DFT results

Q: What does r²SCAN give for the (100) surface plane of HfNF in Pbcm?
A: The ionization potential is 7.8 eV.

Task: estimate the r2SCAN+rVV10 result for the (0001) surface of HfGe2N4 in P-3m1.
Answer: ionization potential 6.6 eV

Task: estimate the r2SCAN+rVV10 result for the (01-11) surface plane of Cd2SF2 in P-3m1.
Answer: ionization potential 5.9 eV

Q: What does r²SCAN give for the (001) surface plane of PdBa2O3 in Immm?
A: The ionization potential is 2.4 eV.

Task: estimate the r2SCAN+rVV10 result for the (010) surface plane of indium(I) chloride (InCl) in Cmcm.
Answer: ionization potential 4.3 eV

Q: What does r2SCAN+rVV10 give for the (0001) surface plane of Cd3Ag2Cl8 in R-3m?
A: The ionization potential is 6.5 eV.

Q: What does r²SCAN give for the (100) surface plane of bowieite (rhodium(III) sulfide)?
A: The ionization potential is 5.2 eV.

Task: estimate the r2SCAN+rVV10 result for the (101) surface plane of potassium hydrogen difluoride (KHF2) in Pnnm.
Answer: ionization potential 8.2 eV